amorphous In-Ga oxide (In:Ga = 2:1), In atom (bonded to 6 O; 3.24 Å from the defect) at an O vacancy holding one H (charge +1; as H on metal; the missing O was bonded to 2 In and 1 Ga; nearest metals In at 1.9 Å, Ga at 2.0 Å, In at 2.5 Å, In at 3.4 Å and In at 3.4 Å); LAK on r2SCAN geometries (remark: such values missed their lab check, which had only other elements; a learned potential made the glass); C_Q (e²qQ/h) of ¹¹⁵In: -56 MHz
3.0×10²¹ cm⁻³ Cd-doped SiC (polytype 4H, P63mc, Si-site dopant fraction 6.25%), dopants: neutral and periodic, site: hexagonal, neighbors: 4 C, lattice: undoped r2SCAN, site symmetry: 3m, SOC: off; HSE06 on r2SCAN geometries (remark: not checked against measurements; another form is close in energy, and other methods may prefer it; the valence band edge is ill-defined); calculated lowest min.-spin in-gap IB mean energy, E − E_VBM: 0.43 eV; calculated lower band edge of the lowest impurity band in the minority-spin channel inside the gap, above the valence-band top: 0.01 eV; calculated upper edge of the lowest impurity band for minority spin in the forbidden gap relative to the valence-band top: 1.51 eV; occupancy f of the lowest minority-spin impurity band (IB) in the gap: 85 %; Cd contribution to the lowest impurity band within the band gap, minority-spin channel: 20 %; projected weight on the cadmium dopant's neighbours of the lowest minority-spin impurity band in the band gap: 44 %
amorphous In-Ga-Zn-O (In:Ga:Zn = 1:3:2), Zn atom (bonded to 5 O; 3.77 Å from the defect) at an O vacancy (charge +2; the missing O was bonded to 2 In, 1 Ga and 1 Zn; nearest metals Zn at 2.2 Å, In at 2.3 Å, In at 2.3 Å, Ga at 2.9 Å and Ga at 3.2 Å); DFT-r2SCAN (remark: such values missed their lab check; a learned potential made the glass); ⁶⁷Zn C_Q: 25.1 MHz; asymmetry parameter η of the electric field gradient tensor: 0.18
Ca solute atom at the Σ3 (111) symmetric tilt grain boundary about [11̄0] in fcc Cu, areal solute density 1/0.66 nm⁻²; DFT-r2SCAN (remark: not checked against measurements); solute segregation energy at the fracture surface, lowest-energy site of both surfaces, relative to a substitutional site in bulk Cu (negative means attraction to the surface): -2.44 eV
H₂ adsorbed on the Rh(100) surface; rev-vdW-DF2 (remark: some starts fell apart, so it may be short-lived); adsorption-induced change in zero-point energy: 0.02 eV; net atoms-in-molecules (AIM) charge of the adsorbate: -0.02 e; adsorption-induced work function change at a coverage of one adsorbate per 1.16 nm²: -0.07 eV; highest unscaled harmonic adsorbate frequency ω_max: 4128 cm^-1
cubic Y2O3 in Ia-3, Al on Y's site next to Ge on Y's site, charge 0, spin 1/2, on the Y site with 6 O at a mean 2.28 Å and the Y site with 6 O at a mean 2.28 Å, about C1 symmetry, nucleus: O with 1 Ge at 1.89 Å and 3 Y at 2.37 to 2.47 Å, 1.89 Å from the atom with the most spin; r2SCAN on HSE06 geometries (remark: this charge is never the stable one; in a test radical the isotropic part was over 25% off the all-electron value); a_iso(¹⁷O): -65.4 MHz; A_dip(¹⁷O) (A∥ = A_iso + 2A_dip): -16.4 MHz
non-crystalline In-Ga oxide of metal composition In:Ga = 1:2, O atom (bonded to 2 In and 1 Ga; 3.87 Å from the defect) at interstitial H (charge +1; as a hydroxyl; nearest metals Ga at 2.2 Å, Ga at 2.4 Å, Ga at 2.7 Å, Ga at 2.7 Å and Ga at 2.8 Å); LAK on r2SCAN geometries (remark: such values missed their lab check; a learned potential made the glass; includes a lasting rearrangement of the glass); NQCC C_Q for ¹⁷O: 3.32 MHz
am-SiO₂ with 4.1 F per nm² of surface, etch step (*O)3SiF + Cl(g) → (*O)2SiClF + *O• (Cl• breaking the Si-O back bond, from the Si side), initial Si site coordination: 1 F at 1.56 Å + 3 O at 1.61/1.62/1.63 Å, A_cell = 1.45 nm²; RPBE//r2SCAN+rVV10 (remark: r2SCAN+rVV10 missed its lab check on barriers; one patch of a glass that a learned potential made; one site of one small amorphous model; semilocal DFT tends to lower or remove radicals' barriers; the surface is metastable, as it has a lower form); intrinsic barrier from the adsorbed state: 0.75 eV; reverse reaction barrier: 0.44 eV; overall activation energy, taken as the largest climb from any state to a later one: 1.01 eV
4H-SiC in No. 186, F on the C site adjacent to Al on the Si site, 4H polytype, charge +2, on the C site with 4 Si at 1.89 Å and the Si site with 4 C at 1.89 to 1.90 Å, atom: C with 3 Si at 1.85 to 1.88 Å and 1 Al at 1.93 Å, 1.9 Å from the defect; PBEsol ΔSCF on r2SCAN geometries (remark: such values missed their lab check); C 1s binding energy shift with respect to the corresponding site in the pristine bulk: 0.24 eV; C 1s core-level shift with respect to the site-averaged pristine bulk value: 0.26 eV
wurtzite AlN, Zn on the Al site adjacent to Ti on the Al site, charge +1, spin 1/2, about Cs symmetry, nucleus: Al with 4 N at 1.87 to 1.91 Å, 1.91 Å from the atom with the most spin; PBEsol on HSE06 geometries; ²⁷Al quadrupolar coupling constant: 3.98 MHz; net spin within the atom's Voronoi cell: 0.002 electrons
InGaZnO4, recoiling O atom, layered, Ga/Zn-ordered structure, axes b < a < c, bonded to 3 In and 1 Zn, 182-atom cell at 0 K, kicked along [-0.74 1 -0.52], 51° from pointing at a bonded neighbour, on a line that passes 0.7 Å from the Ga atom 3.8 Å ahead, one trajectory after a recoil of 17.2 eV; r2SCAN molecular dynamics (remark: may be off, as a trajectory didn't conserve energy well); primary knock-on atom (PKA) kinetic energy E_k at a simulation time of 28.66 fs: 3.23 eV; primary knock-on atom (PKA) kinetic energy E_k at a simulation time of 42.84 fs: 1.25 eV; primary knock-on atom (PKA) kinetic energy E_k at a simulation time of 62.71 fs: 0.86 eV; primary knock-on atom (PKA) kinetic energy E_k at a simulation time of 93.98 fs: 0.12 eV; primary knock-on atom (PKA) kinetic energy E_k at a simulation time of 140.2 fs: 0.24 eV; primary knock-on atom (PKA) kinetic energy E_k at a simulation time of 210.94 fs: 0.23 eV
β-Si3N4 in P63/m, Hf on Si's site next to interstitial O, charge -2, atom: N with 2 Si at 1.70 Å and 1 Hf at 2.03 Å, 2.0 Å from the defect; r2SCAN ΔSCF (remark: such values missed their lab check); N 1s binding energy shift with respect to the corresponding site in the pristine bulk: -1.95 eV; N 1s core-level shift with respect to the site-averaged pristine bulk value: -1.85 eV; initial-state contribution to the N 1s core-level shift relative to the same site in the perfect crystal: -1.77 eV; final-state relaxation contribution to the N 1s BE shift from the perfect-lattice value at the same site: -0.18 eV
rutile GeO₂, Zn on the Ge site, μ_tot(q = +1) = 3 μB, μ_tot(q = 0) = 2 μB; DD-r2SCAN (remark: such values missed their lab check); emission linewidth at 0 K for electron capture by the +1 charge state: 0.55 eV
amorphous In-Ga-Zn-O (In:Ga:Zn = 1:4:1), O atom (of a hydroxyl; neighbours Ga at 1.90 Å (which has 4 O), Ga at 2.05 Å (5 O); H at 0.984 Å; 0.98 Å from the defect) at interstitial H (charge +1; as a hydroxyl; nearest metals Ga at 2.4 Å, Ga at 2.4 Å, Ga at 2.8 Å, Zn at 3.0 Å and Ga at 3.1 Å); DFT-r2SCAN (remark: not checked against measurements; a learned potential made the glass; without the cell's charged background, about 0.2 eV higher per unit of positive charge; with the core hole its sign may differ); initial-state chemical shift of the O 1s binding energy from its mean in the defect-free film: 1.21 eV; initial-state O 1s core-level binding energy shift relative to the same atom in the defect-free structure: 1.51 eV
non-crystalline In-Ga oxide of metal composition In:Ga = 3:1, O atom (bonded to 4 In; to 3 In and 1 Ga without the defect; 3.54 Å from the defect) at interstitial H (charge -1; as a hydroxyl; nearest metals Ga at 2.3 Å, In at 2.4 Å, Ga at 2.6 Å, In at 2.6 Å and In at 3.4 Å); DFT-r2SCAN (remark: such values missed their lab check; a learned potential made the glass; it may ionize in a larger cell; metals trap two of the electrons, and in HSE06 such forms are almost never as stable as charge +1); NQCC C_Q for ¹⁷O: -2.76 MHz; asymmetry parameter η of the electric field gradient tensor: 0.54
Pb₂ZrTiO₆ in No. 160, Ir on the Ti site; DD-RSH-CAM (remark: spin-orbit coupling matters here, and is left out; less sure for a partly filled d or f shell); E(2+/+) - E_VBM: 1.03 eV; E_CBM - E(2+/+): 3.39 eV; E(+/0) - E_VBM: 1.44 eV; E_CBM - E(+/0): 2.97 eV; E(0/-) - E_VBM: 1.84 eV; E_CBM - E(0/-): 2.58 eV